Simulation summary

AlMgBaGe₂ [I-4m2] by r²SCAN -> mean imaginary part of the interband dielectric function from 800 to 2500 nm 12